PBEsol on HSE06 geometries run on cubic yttrium oxide (space group Ia-3, #206), F–vacancy complex (FO–VY), charge -1, spin 1/2, on the Y site with 6 O at a mean 2.28 Å, about C1 symmetry, nucleus: Y with 6 O at 2.11 to 2.40 Å, 2.4 Å from the atom with the most spin (remark: this charge is never the stable one; the isotropic part lacks core polarization) finished: isotropic part of the ⁸⁹Y hyperfine tensor = 4.72 MHz, axial component b of the ⁸⁹Y hyperfine tensor (where A∥ = a + 2b) = -1.00 MHz
r2SCAN on HSE06 geometries run on zircon-type ZrSiO4, Al–Y complex (AlSi–YZr), charge -1, spin 1/2, about Cs symmetry, nucleus: Y with 8 O at 2.18 to 2.41 Å, part of the defect, 2.3 Å from the atom with the most spin (remark: the isotropic part lacks core polarization) finished: isotropic part of the ⁸⁹Y hyperfine tensor = 4.75 MHz, axial component b of the ⁸⁹Y hyperfine tensor (where A∥ = a + 2b) = 0.22 MHz
PBEsol on HSE06 geometries run on monoclinic zirconia, Sc–Y complex (ScZr–YZr), charge -1, spin 1/2, about C1 symmetry, nucleus: Y with 7 O at 2.16 to 2.36 Å, part of the defect, 2.36 Å from the atom with the most spin (remark: this charge is never the stable one; the isotropic part lacks core polarization) finished: isotropic part of the ⁸⁹Y hyperfine tensor = 3.00 MHz, axial component b of the ⁸⁹Y hyperfine tensor (where A∥ = a + 2b) = 0.06 MHz
PBEsol on HSE06 geometries run on wurtzite aluminum nitride (space group P63mc, #186), Si–Y complex (SiAl–YAl), charge 0, spin 1/2, about C1 symmetry, nucleus: Y with 5 N at 2.15 to 2.92 Å, part of the defect, 2.96 Å from the atom with the most spin (remark: the isotropic part lacks core polarization) finished: isotropic part of the ⁸⁹Y hyperfine tensor = -26.1 MHz, axial component b of the ⁸⁹Y hyperfine tensor (where A∥ = a + 2b) = -8.40 MHz